Calculated properties

Formula; Space group; Case; Method; Remark; Result
Sr₂Ag₂ZrSe₅; C2/m; -; r2SCAN; -; electron effective mass 0.45 mₑ
Ni₆Ge₂Si; P6̄2m; -; r2SCAN; doubtful: it includes the strain energy of another functional's geometry; formation enthalpy -0.38 eV/atom
Cd₃SSe₂; Cc; (010) face, film thickness 6.4 Å; r2SCAN; -; ionization potential (IP) 5.89 eV
Mg₂RhAu; Fm3̄m; Cu incorporated on the Rh sublattice (Cu(Rh)), 1 out of 8; WC; -; DOS near E_F (about ±0.4 eV) 0.402 states/eV per atom